DFT results

* rhombohedral PtRh3La2 (space group R-3m): DFT-HSE06 near-Fermi-level density of states (DOS, window half-width ≈ 0.2 eV) 0.474 states/eV per atom, Voigt–Reuss–Hill shear modulus 51.89 GPa, modulus of elasticity (Hill average) 139.7 GPa, C11 230.6 GPa, C12 112.1 GPa, C13 107.9 GPa
* zeta′-SnAu5: rev-vdW-DF2 near-Fermi-level density of states (DOS, window half-width ≈ 0.2 eV) 0.285 states/eV per atom
* Mg2ZnCd2S5 (space group Imm2): mBJ calculated band gap Eg 3.4 eV
* monoclinic GaAgBr4 (space group C2): r²SCAN+D4 static relative permittivity 5
* tetragonal Ga3In2As4P (space group I-4m2): SCAN+rVV10 calculated minimum direct energy gap 0.474 eV
* rhombohedral NiRh3Ca2 (space group R-3m), -1% strain applied along the [1-100] axis: DFT-PBEsol near-Fermi-level density of states (DOS, window half-width ≈ 0.2 eV) 0.898 states/eV per atom, ΔE vs. the undeformed cell 0.812 meV per atom, uniaxial stress (tension positive) -1.590 GPa
* rhombohedral IrO3 (space group R-3c): DFT-PBEsol calculated band gap Eg 0.0 eV
* monoclinic AlCuSeS (space group Pm): r²SCAN+D4 conduction-band effective mass 0.69 mₑ
* monoclinic Ni2Cl5F3 (space group Cm): DFT-r2SCAN (remark: not the ground state; doubtful) frequency of the lowest Γ-point optical mode (negative values denote imaginary frequencies) -319.9 cm-1
* rhombohedral SnSiGe2 (space group R3m): GAM volume per atom 27 Å^3/atom
* trigonal AlGaAsSb (space group P3m1), biaxially strained by -2.4% in the (0001) plane: mBEEF calculated band gap Eg 0.7 eV
* monoclinic InY7O12 (space group Pm): DFT-PBEsol (remark: without LO-TO splitting) highest Γ-point phonon frequency 589 cm-1
* Ga2TeS (space group R3m): r²SCAN+rVV10 volume per atom 26 Å^3/atom
* Ta2TiW5 (space group Pmm2): DFT-PBEsol frequency of the lowest Γ-point optical mode (negative values denote imaginary frequencies) 89.60 cm-1, λep 0.798, mean free path of electrons at 300 K 2.416 nm
* rhombohedral BiMg2SbO6 (space group R-3): r²SCAN+D3(BJ) (remark: without LO-TO splitting) highest Γ-point phonon frequency 671 cm-1
* zincblende MgSe: SCAN0 calculated band gap Eg 4.7 eV [experiment: band gap 4.05 eV (zinc blende, 300 K)]